Simulation summary

Q: What does rev-vdW-DF2 give for the reaction Ru(cymene)(chd)* + O* → Ru(cyclo[C(CH(CH3)2)CHCHC(CH2)CHCH])(chd)* + OH* on Ru(0001) precovered with 5.0 O per nm² (1.59 nm² cell, chd: 1,3-cyclohexadiene, cymene: p-cymene)?
A: The C–H distance in the transition state, breaking bond is 1.38 Å, the H-O bond length in the transition state (forming bond) is 1.41 Å, the modulus of the imaginary harmonic frequency of the transition structure on a rigid slab is 1412 cm⁻¹, the Bader charge on the adsorbate in the transition state (net) is -0.59 e and the E_ZPE(TS) − E_ZPE(IS) is -0.22 eV.